a learned potential (on structures that it relaxed and DFT didn't) gives triclinic Fe9Ga7O24 (space group P1) (ion: Cu, by: interstitial, directions: 1) a migration barrier for interstitial Cu along the easiest path, by a learned potential of 0.569 eV.

r2SCAN+rVV10 predicts that CuAu-ordered silver indium disulfide (elements: metals) has an energy of the cheapest swap of two unlike atoms of 1.06 eV.

r²SCAN gives triclinic Cu4P3Se4 (space group P-1) a bulk modulus of 41 GPa.

r²SCAN predicts that the (110) surface of Zn3Ti2O7 (space group Cmc21) has a surface energy of 1.05 J/m2.

r²SCAN predicts that the (114) surface of orthorhombic Mn4Fe3Al (space group Immm) has a surface energy of 1.99 J/m2.

r²SCAN gives TaRh7 (space group Fm-3m) a formation energy of -0.29 eV/atom.

r2SCAN+rVV10 gives zinc-blende calcium monoselenide a volume of 34.8 Å³/atom.

r2SCAN0 predicts that orthorhombic CrSn8Ge7F48 (space group Fmmm) has a density of 3.53 g/cm³ and an energy above competing phases of 85 meV/atom.